| crystal | system | theory | transition level above valence band (+2/0) [eV] | transition level below conduction band (+2/0) [eV] |
|---|---|---|---|---|
| novgorodovaite (Ca2(C2O4)Cl2·2H2O) | oxygen-site vacancy (V_O), site 4h at 0 0.19 0.5 | DD-RSH-CAM | 2.92 | 4.73 |